compound, space group, functional, refractive index (RI), optical birefringence
SrP, #189, "r2SCAN, of the electrons alone, at long wavelengths", 2.576, 0.476